First-principles data

When the reaction CpH* → (Cp)* + H* on Al-terminated D023-ZrAl3(110) is calculated with r²SCAN+rVV10//rev-vdW-DF2 (remark: the same calculation in rev-vdW-DF2 missed its lab check), the intrinsic activation energy of the surface step, from the adsorbed reactant is 0.88 eV and the transition-state energy relative to the gas-phase reactant is -0.34 eV.